{"compound": "beta-Sn", "system": "uniaxial [001] strain of +2.4%", "method": "r²SCAN", "average DOS within approximately ±0.2 eV of the Fermi level [states/eV per atom]": 0.446, "Fermi-surface average of vF [10⁵ m/s]": 12.86, "σ_uniaxial (tensile > 0) [GPa]": 1.499}
{"compound": "Cd4PbTe5", "space_group": "R-3m, rhombohedral", "method": "HISS", "remark": "doubtful", "average DOS within approximately ±0.2 eV of the Fermi level [states/eV per atom]": 0.120}